Computed values

| formula | space group | method | E<sub>f</sub> [eV per atom] | measured |
|---|---|---|---|---|
| orthorhombic CaCl2 | Pnnm | vdW-DF2 | -2.8 | formation enthalpy -795.8 kJ/mol (hydrophilite, 298.15 K) |